Simulation summary

low-density amorphous InGaZnO4 (5.53 g/cm³), O atom (bonded to 2 In, 1 Ga and 1 Zn at 1.81 to 2.42 Å), defect-free, quenched sample 5 | LAK on r²SCAN geometries (remark: such values missed their lab check; a learned potential made the glass) | nuclear quadrupole coupling constant C_Q of ¹⁷O: 2.12 MHz